Simulation summary

With GGA-PBEsol, we obtain for Ca₂NBr (R3m) a bulk elastic modulus of 59 GPa.
With GGA-PBEsol, we obtain for W₂InSi₃ (P4mm) a room-temperature resistivity of 32.8 micro-ohm cm.
Calculations on MoAg3 (Pmmm) with GGA-PBEsol yield a bulk elastic modulus of 154 GPa.
Calculations on BiGaF₆ (R3̄) (in the BiInF₆ lattice) with DD-r2SCANH+SOC (remark: doubtful: a control may not isolate what it is meant to, or may not be quite as described) yield a computed lowest direct bandgap of 8.524 eV.
Calculations on BaScPd₂Ga₂ (P3̄m1) with PET-MAD-S 1.6 (machine-learned potential) yield a C44 of 17.51 GPa, a Poisson's ratio (Voigt–Reuss–Hill average) of 0.332, a polycrystalline longitudinal sound velocity of 3.788 km s⁻¹, a transverse wave speed cT in a polycrystalline solid of 1.901 km s⁻¹ and a θD from elastic constants of 226.4 K.
Calculations on Li2MgGeTe4 (I-4) (+2% biaxial strain in the (001) plane) with GGA-PBEsol yield a strain energy per atom of 1.502 meV/atom and a mean in-plane normal stress in the tension-positive convention of 0.379 GPa.
Calculations on AgAlSiSe₄ (I4̄) (-1% [001] uniaxial strain) with r²SCAN yield an average transverse strain of 0.432 %.
Calculations on LaIrZn (P6̄m2) with GGA-PBEsol yield a density of states within about 0.2 eV of the Fermi energy of 0.472 states/eV per atom, a C11 of 145.0 GPa, a C12 of 149.2 GPa, a C13 of 67.41 GPa, a C33 of 110.7 GPa and a C44 of 28.45 GPa.
Calculations on TiRh₄ (I4/mmm) with MACE-MPA-0 (machine-learned potential) yield a C44 of 92.07 GPa, a Poisson's ratio (Voigt–Reuss–Hill average) of 0.334, a polycrystalline longitudinal sound velocity of 5.511 km s⁻¹, a transverse wave speed cT in a polycrystalline solid of 2.754 km s⁻¹ and a θD from elastic constants of 378.4 K.
Calculations on Li3H3N2 (Pm) with DFT-LDA (remark: doubtful: it includes the strain energy of another functional's geometry) yield a formation energy per atom of -0.69 eV per atom.
Calculations on Li2MnSnSe4 (I-4) (+3% biaxial strain in the (001) plane, other dimensions held) with GGA-PBEsol yield a highest Gamma-point phonon wavenumber of the calculated cell of 310.1 1/cm, a largest single-site spin moment (m_max) of 4.183 μ_B, a strain energy per atom of 8.784 meV/atom and a mean in-plane normal stress in the tension-positive convention of 1.776 GPa.
With DFT-LDA, we obtain for BaSrCuO₂Se (I4/mmm) (remark: doubtful: it includes the strain energy of another functional's geometry) a formation energy per atom of -2.16 eV per atom.
Calculations on Cs₂K₂OAt₂ (I4/mmm) with SG4 (remark: doubtful) yield an average high-frequency dielectric constant of 3.363 and a directionally averaged long-wavelength refractive index of 1.834.
Calculations on Hf₄AgCu (P4/mmm) with SevenNet-0 (machine-learned potential) yield a C44 of 27.79 GPa, a Poisson's ratio (Voigt–Reuss–Hill average) of 0.402, a polycrystalline longitudinal sound velocity of 3.546 km s⁻¹, a transverse wave speed cT in a polycrystalline solid of 1.435 km s⁻¹ and a θD from elastic constants of 178.7 K.
Calculations on Li2Ca4PNSe2 (I4/mmm) with MACE-MPA-0 (machine-learned potential) yield a formation energy per atom of -1.18 eV per atom.
Calculations on ScIn₂AlN₄ (R3m) with GGA-PBEsol yield a me* of 0.38 m₀.